First-principles data

Task: estimate the SCAN result for ordered Al₀.₃₇₅In₀.₂₅Ga₀.₃₇₅N in P4̄ (remark: doubtful: it includes the strain energy of another functional's geometry).
Answer: mixing energy relative to In₅Ga₃N₈ and Al₅Ga₃N₈ in the P4̄ structure 41.39 meV per atom